First-principles data

formula  symmetry  functional  remark  alloy formation enthalpy from the P21/c parent compounds YNbO₄ and YTaO₄ [meV per atom]
Nb1 O8 Ta1 Y2  P1̄  PBEsol  doubtful: the cell and its end members may not have kept one structure  0.113